DFT results

crystal	symmetry	theory	resistivity × MFP, worst axis [×10⁻¹⁶ Ω m²]
Ca₃Zn₂Al₇	R3̄m	r²SCAN	22.1